First-principles data

Compound  Symmetry  Case  Functional  Remark  Result
β-Ga2O3  C2/m  vacancy-Al pair (VO–AlGa), 6 O around the Ga site (mean 2.00 Å) and 4 Ga around the O site (mean 2.01 Å), M = 0 μ_B for charge +2, 1 μ_B for charge +1, charge +1 in its metastable form  hybrid DFT (HSE06)  one charge is never the lowest (negative U); it has rearranged away from the named sites; the pair isn't bound at some charges; the host also self-traps holes; such energies were too low in their lab check  vertical emission energy if radiative (hole capture at charge +1) 2.87 eV
wurtzite AlN with Y on 16.7% of the cation sites, with the dopants filling whole columns along c  -  stress-free, Al40Y8N48 cell, uniform polarization reversal through the layered hexagonal structure  DFT (LDA)  not checked against measurements  switching barrier 257.7 meV per formula unit; energy of the reversed state relative to the start, with the dopants left in place -0.1 meV per formula unit
gaseous Ti(OMe)4(AsH3)  -  name: (arsine)tetramethoxotitanium  binary-encounter-Bethe (BEB) theory on G0W0 levels//ωB97X-D3(BJ)  not checked against measurements  total electron-impact ionization cross section at 10 eV 0.0374 Å²; total electron-impact ionization cross section at 12 eV 1.27 Å²; total electron-impact ionization cross section at 15 eV 4.13 Å²; total electron-impact ionization cross section at 20 eV 10.6 Å²; total electron-impact ionization cross section at 30 eV 19.7 Å²; total electron-impact ionization cross section at 50 eV 27.2 Å²
layered hexagonal (held flat) ZnO with Na on 16.7% of the cation sites and In on 16.7% of the cation sites  -  stress-free, one quasi-random Zn32Na8In8O48 cell  DFT (LDA)  not checked against measurements  energy relative to the wurtzite phase 35.2 meV per formula unit
Mo  Im-3m  silver atoms randomly occupying molybdenum lattice sites, 6.0 defects per 100 lattice sites  DFT-PBEsol  -  typical distance from Ag to the nearest Ag 3.16 Å; typical distance from Ag to the nearest Mo 2.75 Å; typical distance from Mo to the nearest Mo 2.66 Å
Zn_Al point defect close to the interface of amorphous Al2O3 on amorphous InGaZnO4  -  a-Al2O3 side, 2.0 Å from interface 2, site with 4 O nearest neighbors  hybrid DFT (HSE06)  one site in one model  net spin moment (charge state +1) 0.00 μB; length of the Zn atom's shortest bond, to O (charge state +1) 1.843 Å; intrinsic atomic orbital (IAO) charge of the Zn atom (charge state +1) 1.55 e
missing silicon atom near the interface of pseudomorphic Si0.5Ge0.5 on Si(001)  -  2.0 Å into the Si from interface 1, Si coordination 4  hybrid DFT (HSE06)  one site in one model; a nearby site is lower; a lower state of another sort isn't counted; this method missed its lab check; includes rebonding  vertical level above valence band of Si0.5Ge0.5 (charge -1 to -2) 0.74 eV; relaxation energy after the vertical transition (charge -1 to -2) 0.40 eV; vertical level above valence band of Si0.5Ge0.5 (charge -2 to -1) 0.22 eV; relaxation energy after the vertical transition (charge -2 to -1) 0.12 eV; mass-weighted displacement ΔQ between the charge states (-1/-2) 7.3 amu^½ Å
rock salt GaN with As on 2.08% of the anion sites  -  stress-free, Ga48N47As cell  DFT (LDA)  not checked against measurements  lattice constant a 4.212 Å
Al1 N1  -  vacancy-Sc pair (VN–ScAl), charge +2, spin 1/2, about Cs symmetry, nucleus: N with 4 Al at 1.82 to 1.91 Å, 4.71 Å from the atom with the most spin, mean of 2 alike  PBEsol on HSE06 geometries  -  isotropic ¹⁴N hyperfine coupling a 3.44 MHz; axial ¹⁴N hyperfine coupling b (A∥ = a + 2b) 1.28 MHz; quadrupole coupling eQVzz/h of ¹⁴N 0.28 MHz; net spin on the atom (in its Voronoi cell) 0.025 electrons
rutile SnO2  -  Sn-site Au (AuSn), overall spin moment 1 μB when the defect charge is 0, 2 μB when it is -1  HSE06 + one-dimensional multiphonon theory  the spin is unsure; from an extrapolated curve; other routes probably dominate; depends on where the coupling is taken; such values missed their lab check badly, and real capture can be far faster  direct multiphonon capture cross-section at 300 K (hole capture at charge -1) 1.3e-24 cm²; direct multiphonon capture cross-section at 450 K (hole capture at charge -1) 7.2e-24 cm²; direct multiphonon capture coefficient at 300 K (hole capture at charge -1) 1.3e-17 cm³/s; activation energy of the capture cross-section near 300 K (hole capture at charge -1) 0.08 eV
(11-20) surface of α-AlF3  -  reaction Al* + 3 F* + 2 HBr(g) → Al vacancy + AlFBr2(g) + 2 HF(g) at a top Al atom (originally bonded to 5 F), 1.39 nm^2 surface supercell  HSE06-D3(BJ)//r²SCAN+rVV10  r2SCAN+rVV10 missed its lab check on which materials etch  overall reaction energy per atom removed 4.18 eV
clean Cu(111)  -  C atom (in CO; bonded to O, and to 3 Cu of the surface) of the adsorbed product of the step Ni(CO)4 → Ni(CO)3* + CO*, at a coverage of 1.14/nm²  PBEsol ΔSCF on r²SCAN+rVV10 geometries  its lab check passed, but had no case like this; the product may have lower forms  core-level C 1s binding energy (from the Fermi level, calibrated to one measured line) 285.75 eV
the gas-phase dissociative ionization e⁻ + Ge(OH)(iPr-amd) → Ge(iPr-amd) + OH⁺ + 2 e⁻  -  iPr-amd: N,N'-diisopropylacetamidinato  B2GP-PLYP-D3(BJ)//ωB97X-D3(BJ)  not checked against measurements  thermochemical threshold energy at 0 K 17.05 eV
HfO2/SiO2 bilayer on (110) silicon  -  O atom (bonded to 1 Si at 1.64 Å and 2 Hf at 2.14 to 2.20 Å; 2.4 Å from the defect's centre; 0.6 Å into the amorphous SiO2 from the SiO2/HfO2 interface nearest the channel's upper face) at an O vacancy (charge 0; 1.5 Å into the amorphous HfO2 from the SiO2/HfO2 interface nearest the channel's upper face) in a stack  PBEsol ΔSCF on HSE06 geometries  atoms' shifts narrowly missed their lab check; one small model of the interface  core-level O 1s binding-energy shift (relative to the same atom without the defect) 0.31 eV; initial-state part of the O 1s shift (relative to the same atom without the defect) 0.41 eV; final-state (screening) part of the O 1s shift (relative to the same atom without the defect) -0.10 eV
cubic BAs  F-43m  As-site S (SAs), charge state q = 0, spin S = 1/2  HSE06 (partly with r²SCAN force constants) + T-matrix and Boltzmann transport  the same calculation in r2SCAN missed its lab check; leaves out scattering by the defect's spin or reorientation; from a small supercell, whose images affect the defect strongly; the force constants are rough  lattice thermal conductivity at 300 K (1e17 defects/cm³) 1600 W/(m K); lattice thermal conductivity at 300 K (1e18 defects/cm³) 1390 W/(m K); lattice thermal conductivity at 300 K (1e19 defects/cm³) 655 W/(m K); lattice thermal conductivity at 300 K (1e20 defects/cm³) 174 W/(m K); lattice thermal conductivity at 300 K (1e21 defects/cm³) 57.7 W/(m K)
BaTiO3 in the perovskite structure with 1 Na and 1 F substituting for Ba and O, respectively, per 8 f.u.  -  lowest-energy configuration found, zero stress, space group P1, pseudocubic axes with a ≤ b ≤ c  PBEsol on r²SCAN+rVV10 geometries  not checked against measurements; functionals give different space groups  mean Born effective charge of F along a -1.37 e; mean Born effective charge of F along b -1.34 e; mean Born effective charge of F along c -2.44 e
F-covered anatase TiO2(101) surface with 5.2 nm⁻² terminal and 5.2 nm⁻² bridging F  -  C atom (bonded to 2 O and C) of intact adsorbed acetic acid, at a coverage of 0.86/nm²  r²SCAN on r²SCAN+rVV10 geometries  less sure, as electrons probably drifted into a level that the hole pulls down  Bader charge of C (with the core hole, counting its charge) 0.47 e; adsorbate's gain of Bader electrons with the core hole (which overstates the charge transfer) 0.22
the aqueous equilibrium [Pd(SO4)(H2O)3] ⇌ [Pd(SO4)(OH)(H2O)2]⁻ + H⁺  -  ligand, in any protonation state: sulfate  LC-ωPBE-D3(BJ)/SMD//B3LYP-D4 with no outer waters and a literature proton hydration energy  the same calculation in ωB97M-V/SMD missed its lab check; the method's mean absolute error on like measurements is 4.1 log units  pKa at 25 °C 5.1
amorphous phase of In-Ga-Zn-O with 4:1:1 cation stoichiometry  -  nearest metal to an H on metal at an O vacancy holding one H (charge -1; with two electrons trapped on metals)  r²SCAN ΔSCF  not checked against measurements; a learned potential made the glass; most sites may ionize in a larger cell; some sites include a lasting rearrangement of the glass; most sites are probably less stable than at charge +1  scatter (1σ) of the core-level Zn 2p binding-energy shift (over 6 sites where that is Zn) 0.34 eV
GaMe3 adsorbed on β-Si3N4(0001) with 6.0 Cl and 6.0 NH per nm²  -  0.67 intact molecules per nm²  r²SCAN+rVV10  not checked against measurements; at best metastable, as a reacted form is lower in r2SCAN+rVV10  adsorption energy (negative if bound) -0.37 eV
fluorinated wurtzite ZnO(10-10), with 11.9 F per nm²  -  C atom (in C5H7O2; bonded to O and 2 C; one of 2 alike) of reacted acetylacetone (enol) (split into C5H7O2 (on Zn) and H (on O)), coverage 0.75 per nm²  r²SCAN+rVV10  the surface is metastable, as it has a lower form; other products may be lower  bond length C-O 1.29 Å; shortest bond length C-C 1.39 Å; longest bond length C-C 1.49 Å; height above the adsorbate-free surface's top heavy atom 1.1 Å
aqueous cleavage of the Si-Ge bond of SiH-Ge at a corner of a ten-atom cage cut from silicon and capped with H, as on a (111) face, with Si elsewhere (a cluster model of SiGe) by HF2⁻  -  1 M etchant, 3 more waters treated explicitly, associative channel  LC-ωPBE-D3(BJ)/SMD//B3LYP-D4  this method missed its lab check  Gibbs energy of the reactant complex relative to the separated reactants (25 °C) 25.7 kJ/mol; Gibbs energy of the first transition state relative to the separated reactants (Si-F forms, 25 °C) 72.0 kJ/mol; Gibbs energy of the first intermediate relative to the separated reactants (adduct, 25 °C) 67.7 kJ/mol; Gibbs energy of the second intermediate relative to the separated reactants (with the bond broken and a new group on the center, 25 °C) 103.1 kJ/mol; Gibbs energy of the third transition state relative to the separated reactants (H transfer, 25 °C) 95.5 kJ/mol; Gibbs energy of the product complex relative to the separated reactants (25 °C) -6.5 kJ/mol
otherwise bare GaAs(001)-c(4×4)α surface  -  reaction Cl* + H* → HCl(g) (recombinative desorption) at the two atoms of one dimer (Ga-Cl and As-H), central dimer of the block, 1.28 nm² surface cell  transition-state theory on r²SCAN+rVV10  this method missed its lab check on barriers  log10 of the rate constant of crossing the barrier in s⁻¹ (400 °C) 5.3; log10 of the rate constant of crossing the barrier in s⁻¹ (550 °C) 6.7; log10 of the rate constant of crossing the barrier in s⁻¹ (700 °C) 7.7
first intermediate (INT1) of the SnF3-OSn(OH)3 + HF2⁻ reaction in water (Sn–O bond cleavage, cluster model of SnO2)  -  3 further explicit waters, etchant at 1 mol/L, a path on which the metal first binds the new group; at this point: with the bond whole and a new group other than water on the metal  ωB97M-V/SMD//B3LYP-D4  -  Sn-O Wiberg bond order (bond to the leaving group) 0.40; intrinsic atomic orbital charge on the central Sn 2.10 e; intrinsic atomic orbital charge on the leaving O -0.85 e
Si3Ge (P-4m2) with Cd on 2.08% of the Si sites (7.5×10²⁰ cm⁻³)  -  ordered alloy, periodic array of neutral dopants, site beside 2 Si and 2 Ge, at the undoped r2SCAN lattice, site symmetry mm2, no spin-orbit coupling  HSE06 on r²SCAN geometries  this method missed its lab check; another form is close in energy, and other methods may prefer it  calculated change in the band gap on doping (between the host-like band edges) -0.337 eV
wurtzite GaN  P63mc  Mn on Ga's site next to P on N's site, charge +1, spin 3/2, about Cs symmetry, nucleus: Ga with 4 N at 1.92 to 1.99 Å, 2.92 Å from the atom with the most spin  DD-PBE0 on HSE06 geometries  -  quadrupole coupling eQVzz/h of ⁶⁹Ga 18.0 MHz; net spin on the atom (in its Voronoi cell) 0.004 electrons
InGaZnO4 (amorphous)  -  reaction Zn-O + H2S → Zn-SH + H-O of one molecule with one Zn-O bond, 3-bond average, typical sites  rev-vdW-DF2 on r²SCAN+rVV10 geometries  the same calculation in r2SCAN+rVV10 missed its lab check on reaction energies; a learned potential made the glass; the search is unsure in glasses with a metal; many such bonds gave no path; at some sites it includes a lasting rearrangement of the glass  reaction energy (from the free gas and the empty glass, negative if favourable) 1.83 eV
vertically stacked bilayer of SnSSe over SnS2 (SnSSe ordered Se-Sn-S from below) in AbC CbA stacking  -  atomic planes listed from the bottom, A/B/C for anions, layers strained to share one in-plane unit cell  HSE06-D3(BJ) on r²SCAN+rVV10 geometries  not checked against measurements  electrostatic potential step (vacuum above minus below) -343.6 mV
Ni(iPr-amd) adsorbed on Al-terminated Ni2Al3(10-11)  -  iPr-amd: N,N'-diisopropylacetamidinate  optB88-vdW//rev-vdW-DF2  the same calculation in rev-vdW-DF2 missed its lab check  formation energy (against Ni(s), CH4(g), NH3(g) and H2(g)) 4.04 eV
reaction star-C4* → CCC* + C* on Al/Co-terminated CoAl(110)  -  star-C4: three bare carbon atoms around a fourth  rev-vdW-DF2  not checked against measurements; the program warned about an electronic state  reaction energy (each species adsorbed separately) -1.37 eV
the reaction CHCHC* → CHC* + CH* on Mo/Si-terminated tetragonal MoSi2(110)  -  -  harmonic transition-state theory on optB88-vdW//rev-vdW-DF2  the same calculation in rev-vdW-DF2 missed its lab check on barriers  log10 of the forward rate constant in s⁻¹ (200 °C) -7.3; log10 of the forward rate constant in s⁻¹ (300 °C) -3.6; log10 of the forward rate constant in s⁻¹ (400 °C) -1.0; log10 of the backward rate constant in s⁻¹ (300 °C, per site at unit coverages) -2.3
sapphire (Al2O3)  -  vacancy-Hf pair (VAl–HfAl), charge 0, spin 1, about C1 symmetry, nucleus: O with 3 Al at 1.87 to 1.93 Å, 3.26 Å from the atom with the most spin  hybrid DFT (HSE06)  -  net p spin on the atom (in its PAW sphere) 0.646 electrons